Computed values

SiO2(101) surface (α-cristobalite) bearing 4.9 OH/nm² as single silanols, reaction O-AlMeCl* + OH → O-AlMe(OH)* + Cl (ligand's substitution by a radical; following O-H* + AlMe2Cl → O-AlMeCl* + CH4; the grafted Al is bonded to one O and one OH of the surface), 1.63 nm² supercell by r2SCAN+rVV10 -> Al–O distance for the bond formed in the reaction, in the product 1.74 Å